gaseous MoFCl2⁻, quintet, anion of: dichlorofluoromolybdenum; ωB97X-D3(BJ); Hirshfeld charge on the Mo atom 0.30 e; Hirshfeld charge on the F atom -0.39 e; Hirshfeld charge on each Cl atom -0.46 e; Hirshfeld spin population on the Mo atom 3.60; Hirshfeld spin population on the F atom 0.13; Hirshfeld spin population on each Cl atom 0.14
gaseous MoOFCl⁻, doublet, anion of: chlorofluorooxomolybdenum; ωB97X-D3(BJ); Hirshfeld charge on the Mo atom 0.23 e; Hirshfeld charge on the O atom -0.46 e; Hirshfeld charge on the F atom -0.37 e; Hirshfeld charge on the Cl atom -0.41 e; Hirshfeld spin population on the Mo atom 0.93; Hirshfeld spin population on the O atom -0.03
gaseous MoCpBr2⁻, triplet, anion of: dibromo(cyclopentadienyl)molybdenum; ωB97X-D3(BJ); Hirshfeld charge on the Mo atom 0.27 e; Hirshfeld charge on the cyclopentadienyl ligand -0.41 e; Hirshfeld charge on each Br atom -0.43 e; Hirshfeld spin population on the Mo atom 1.59; Hirshfeld spin population on the cyclopentadienyl ligand 0.20; Hirshfeld spin population on each Br atom 0.10
gaseous MoHCl⁻, sextet, anion of: chlorohydridomolybdenum; ωB97X-D3(BJ); Hirshfeld charge on the Mo atom -0.16 e; Hirshfeld charge on the H atom -0.30 e; Hirshfeld charge on the Cl atom -0.53 e; Hirshfeld spin population on the Mo atom 4.82; Hirshfeld spin population on the H atom 0.05; Hirshfeld spin population on the Cl atom 0.13
gaseous Mo(NtBu)2H2⁻, doublet, anion of: bis(tert-butylimido)dihydridomolybdenum; ωB97X-D3(BJ); Hirshfeld charge on the Mo atom 0.37 e; Hirshfeld charge on each tert-butylimido ligand -0.48 e; Hirshfeld charge on each lone H on the central Mo -0.21 e; Hirshfeld spin population on the Mo atom 0.91; Hirshfeld spin population on each tert-butylimido ligand 0.02; Hirshfeld spin population on each lone H on the central Mo 0.03
gaseous MoCpH(CO)⁻, doublet, anion of: carbonyl(cyclopentadienyl)hydridomolybdenum; ωB97X-D3(BJ) (remark: a ground state's spin is unsure); Hirshfeld charge on the Mo atom 0.20 e; Hirshfeld charge on the cyclopentadienyl ligand -0.44 e; Hirshfeld charge on the lone H on the central Mo -0.27 e; Hirshfeld charge on the carbonyl ligand -0.48 e; Hirshfeld spin population on the Mo atom 0.90; Hirshfeld spin population on the cyclopentadienyl ligand 0.13
gaseous MoO2(NH2)⁺, singlet, cation of: amidodioxomolybdenum; ωB97X-D3(BJ); Hirshfeld charge on the Mo atom 1.30 e; Hirshfeld charge on each O atom -0.22 e; Hirshfeld charge on the amido ligand 0.13 e
gaseous MoCpCl2⁻, triplet, anion of: dichloro(cyclopentadienyl)molybdenum; ωB97X-D3(BJ); Hirshfeld charge on the Mo atom 0.29 e; Hirshfeld charge on the cyclopentadienyl ligand -0.43 e; least positive Hirshfeld charge on one Cl atom -0.44 e; most positive Hirshfeld charge on one Cl atom -0.42 e; Hirshfeld spin population on the Mo atom 1.59; Hirshfeld spin population on the cyclopentadienyl ligand 0.20
gaseous MoCl4(NEtMe)⁻, triplet, anion of: tetrachloro(ethylmethylamido)molybdenum; ωB97X-D3(BJ); Hirshfeld charge on the Mo atom 0.56 e; Hirshfeld charge on each Cl atom -0.35 e; Hirshfeld charge on the ethylmethylamido ligand -0.12 e; Hirshfeld spin population on the Mo atom 1.68; Hirshfeld spin population on each Cl atom 0.08; Hirshfeld spin population on the ethylmethylamido ligand -0.01
gaseous MoCl3(NCMe)2⁻, quintet, in loosely held pieces, anion of: bis(acetonitrile)trichloromolybdenum; ωB97X-D3(BJ); Hirshfeld charge on the Mo atom 0.28 e; Hirshfeld charge on each Cl atom -0.44 e; Hirshfeld spin population on the Mo atom 3.42; Hirshfeld spin population on each Cl atom 0.12
gaseous MoBr⁻, septet, anion of: molybdenum monobromide; ωB97X-D3(BJ); Hirshfeld charge on the Mo atom -0.46 e; Hirshfeld charge on the Br atom -0.54 e; Hirshfeld spin population on the Mo atom 5.84; Hirshfeld spin population on the Br atom 0.16
gaseous MoCpH2, name: (cyclopentadienyl)dihydridomolybdenum; ωB97X-D3(BJ); Hirshfeld charge on the Mo atom 0.41 e; Hirshfeld charge on the cyclopentadienyl ligand -0.01 e; Hirshfeld charge on each lone H on the central Mo -0.20 e; Hirshfeld spin population on the Mo atom 2.69; Hirshfeld spin population on the cyclopentadienyl ligand 0.23; Hirshfeld spin population on each lone H on the central Mo 0.04
gaseous Mo(tBu)F5⁺, doublet, in loosely held pieces, cation of: (tert-butyl)pentafluoromolybdenum; ωB97X-D3(BJ); Hirshfeld charge on the Mo atom 1.11 e; least positive Hirshfeld charge on one F atom -0.24 e; most positive Hirshfeld charge on one F atom -0.15 e; Hirshfeld spin population on the Mo atom 0.79; lowest Hirshfeld spin population on one F atom 0.01; highest Hirshfeld spin population on one F atom 0.06
gaseous MoOCl(NMe2), name: chloro(dimethylamido)oxomolybdenum; ωB97X-D3(BJ) (remark: a ground state's spin is unsure); Hirshfeld charge on the Mo atom 0.70 e; Hirshfeld charge on the O atom -0.36 e; Hirshfeld charge on the Cl atom -0.28 e; Hirshfeld charge on the dimethylamido ligand -0.06 e; Hirshfeld spin population on the Mo atom 1.79; Hirshfeld spin population on the O atom -0.01
gaseous Mo(C2H4)(CO)5⁺, doublet, cation of: pentacarbonyl(ethylene)molybdenum; ωB97X-D3(BJ); Hirshfeld charge on the Mo atom 0.35 e; Hirshfeld charge on the ethylene ligand 0.15 e; least positive Hirshfeld charge on one carbonyl ligand 0.05 e; most positive Hirshfeld charge on one carbonyl ligand 0.13 e; Hirshfeld spin population on the Mo atom 0.70; Hirshfeld spin population on the ethylene ligand 0.03
gaseous MoCp(NH2)⁻, doublet, anion of: amido(cyclopentadienyl)molybdenum; ωB97X-D3(BJ); Hirshfeld charge on the Mo atom 0.05 e; Hirshfeld charge on the cyclopentadienyl ligand -0.70 e; Hirshfeld charge on the amido ligand -0.35 e; Hirshfeld spin population on the Mo atom 0.88; Hirshfeld spin population on the cyclopentadienyl ligand 0.12; Hirshfeld spin population on the amido ligand -0.01
gaseous MoOCl3⁻, triplet, anion of: trichlorooxomolybdenum; ωB97X-D3(BJ); Hirshfeld charge on the Mo atom 0.53 e; Hirshfeld charge on the O atom -0.41 e; Hirshfeld charge on each Cl atom -0.38 e; Hirshfeld spin population on the Mo atom 1.65; Hirshfeld spin population on the O atom 0.01; Hirshfeld spin population on each Cl atom 0.12
gaseous Mo(C4H6)(CO)3⁻, doublet, anion of: (butadiene)tricarbonylmolybdenum; ωB97X-D3(BJ); Hirshfeld charge on the Mo atom 0.28 e; Hirshfeld charge on the butadiene ligand -0.49 e; least positive Hirshfeld charge on one carbonyl ligand -0.28 e; most positive Hirshfeld charge on one carbonyl ligand -0.26 e; Hirshfeld spin population on the Mo atom 0.31; Hirshfeld spin population on the butadiene ligand 0.29
gaseous MoCp(OMe)2⁻, triplet, anion of: (cyclopentadienyl)dimethoxomolybdenum; ωB97X-D3(BJ); Hirshfeld charge on the Mo atom 0.40 e; Hirshfeld charge on the cyclopentadienyl ligand -0.55 e; least positive Hirshfeld charge on one methoxo ligand -0.45 e; most positive Hirshfeld charge on one methoxo ligand -0.40 e; Hirshfeld spin population on the Mo atom 1.55; Hirshfeld spin population on the cyclopentadienyl ligand 0.24
gaseous MoCl2(NCMe)2⁺, quartet, cation of: bis(acetonitrile)dichloromolybdenum; ωB97X-D3(BJ); Hirshfeld charge on the Mo atom 0.68 e; Hirshfeld charge on each Cl atom -0.16 e; Hirshfeld charge on each acetonitrile ligand 0.32 e; Hirshfeld spin population on the Mo atom 2.50; Hirshfeld spin population on each Cl atom 0.14; Hirshfeld spin population on each acetonitrile ligand 0.11
gaseous Mo(PhEt)(CO)2, name: dicarbonyl(ethylbenzene)molybdenum; ωB97X-D3(BJ); Hirshfeld charge on the Mo atom 0.32 e; Hirshfeld charge on the ethylbenzene ligand -0.01 e; Hirshfeld charge on each carbonyl ligand -0.16 e
gaseous MoCl3(NCMe)2⁺, triplet, cation of: bis(acetonitrile)trichloromolybdenum; ωB97X-D3(BJ); Hirshfeld charge on the Mo atom 0.67 e; Hirshfeld charge on each Cl atom -0.10 e; Hirshfeld charge on each acetonitrile ligand 0.32 e; Hirshfeld spin population on the Mo atom 1.56; Hirshfeld spin population on each Cl atom 0.10; Hirshfeld spin population on each acetonitrile ligand 0.07
gaseous Mo(O)H⁺, triplet, cation of: hydridooxomolybdenum; ωB97X-D3(BJ); Hirshfeld charge on the Mo atom 1.19 e; Hirshfeld charge on the O atom -0.14 e; Hirshfeld charge on the H atom -0.06 e; Hirshfeld spin population on the Mo atom 2.04; Hirshfeld spin population on the O atom -0.07; Hirshfeld spin population on the H atom 0.04
gaseous MoO2Cl2(OMe2)⁺, doublet, in loosely held pieces, cation of: dichloro(dimethyl ether)dioxomolybdenum; ωB97X-D3(BJ); Hirshfeld charge on the Mo atom 0.90 e; Hirshfeld charge on each Cl atom -0.07 e; Hirshfeld spin population on the Mo atom -0.01; Hirshfeld spin population on each Cl atom 0.00